EAM (force field) predicts that W2Pt2AgAu (Imma, no. 74) has an aggregate shear-wave velocity VS of 1.296 km/s and a Debye characteristic temperature from elastic data of 172.3 K.
PBEsol+DMFT predicts that ecandrewsite (ZnTiO3) has a largest screened d-shell local moment in the paramagnetic phase of 0.046 μB and a highest instantaneous on-site magnetic moment of the d electrons of 1.172 μB.
MS-PBEl predicts that Mo_{Hf} in HfNb2P (Cmcm, no. 63) (1 of 6 replaced) has a DOS within ~0.4 eV of EF of 0.472 states/eV per atom.
LDA gives InGa2AlN2P2 (P1, no. 1) (remark: doubtful: it includes the strain energy of another functional's geometry) a heat of formation of -0.43 eV/atom.